SCAN predicts that In2Ga2P3As (Pmm2, orthorhombic) has a theoretical smallest direct gap of 0.893 eV.

rSCAN predicts that Sr2SnTiO6 (P4/mmm, tetragonal) has a theoretical smallest direct gap of 2.650 eV.

TASK predicts that ordered Hf0.5Ti0.5O2 (R-3m, rhombohedral) has a theoretical smallest direct gap of 2.526 eV.

HSE06@PBE predicts that Al2CS (R3m, rhombohedral) has a theoretical smallest direct gap of 2.768 eV.

r2SCAN predicts that Sn2Ge3SiN8 (Cm) (+2.4% uniaxial strain along [001], other dimensions held) has a theoretical smallest direct gap of 1.224 eV.

PBE predicts that ordered Sn0.5Si0.5O2 (Cmmm, orthorhombic) (under biaxial strain of +1.6% in the (001) plane) has a theoretical smallest direct gap of 1.558 eV.

HSE06 predicts that ScGe2SbTe5 (P3m1) has a theoretical smallest direct gap of 0.662 eV.

LDA gives Ca2MgH4P2O10 (P-1, triclinic) a theoretical smallest direct gap of 5.642 eV.

WC predicts that a 2D sheet of BiInSe3 (strained +1.5% along both in-plane axes) has a theoretical smallest direct gap of 1.400 eV.

Experiment gives unstrained W0.5Mo0.5S2 (alloy, P63/mmc) a smallest direct gap of 1.86 eV (300 K, A exciton transition energy, exciton binding not added). PBE0@PBE predicts that ordered W0.5Mo0.5S2 (P-3m1, trigonal) (under biaxial strain of -2% in the (0001) plane) has a theoretical smallest direct gap of 3.195 eV.

r2SCANh+D4 gives Ag2GaAlS4 (I-4) (+1.6% biaxial strain in the (001) plane) a theoretical smallest direct gap of 2.644 eV.

HSE06@PBE gives HfSiC2 (P63mc, hexagonal) (+1.5% biaxial strain in (0001), no Poisson relaxation) a theoretical smallest direct gap of 1.953 eV.

SCAN predicts that Cu2ScGaO4 (Imm2, orthorhombic) (at the lattice parameters of Cu2InGaO4) has a theoretical smallest direct gap of 1.643 eV.

HSE06@PBE gives RbKTa2O6 (Amm2, orthorhombic) a theoretical smallest direct gap of 3.952 eV.

HSE06@PBE gives Te3MoO12 (P4/m) a theoretical smallest direct gap of 2.007 eV.

GW (G0W0@PBE) gives CaB2SnO6 (R-3, rhombohedral) a theoretical smallest direct gap of 6.278 eV.

In experiments on BaSnS2 (P21/c), the band gap is 2.4 eV (monoclinic). HSE06@PBE predicts that BaSnS2 (P21/c, monoclinic) has a theoretical smallest direct gap of 2.471 eV.

PBE0@PBE predicts that ordered In0.25Al0.75P (Pm, monoclinic) has a theoretical smallest direct gap of 3.151 eV.

Measurements on unstrained WO3 (P21/c) find a smallest direct gap of 3.5 eV (direct optical gap, photoelectrochemical). GW (G0W0@PBE) gives WO3 (Pm-3m, cubic) (under biaxial strain of -0.5% in the (001) plane) a theoretical smallest direct gap of 2.248 eV.

GLLB-SC gives cubic PbZrO3 a theoretical smallest direct gap of 4.641 eV.

GW (G0W0@PBE) gives cubic KZnF3 (ε = -2.25% along [001], all other strain components zero) a theoretical smallest direct gap of 9.138 eV.

rev-vdW-DF2 gives InB7N8 (Amm2) a theoretical smallest direct gap of 0.924 eV.

HSE03 gives BiSb3SeTe5 (Cm, monoclinic) (under biaxial strain of -2% in the (001) plane) a theoretical smallest direct gap of 0.422 eV.

HSE06@PBE gives Al8Se5S3 (Pm) a theoretical smallest direct gap of 1.892 eV.